Calculated properties

When methoxytrimethylsilane adsorbed on methylated amorphous SiO2 as a model for SiOCH, with 2.8 Si–CH3 nm⁻² and 1.4 OH nm⁻² (cell footprint 1.45 nm², gas pressure set to 10 Pa) is calculated with transition-state theory on rev-vdW-DF2//r²SCAN+rVV10 (remark: not checked against measurements; one patch of a glass that a learned potential made; the slab may have a lower form), the log10 of the equilibrium fractional coverage by the intact molecule, ignoring reactions (250 °C) is -6.7.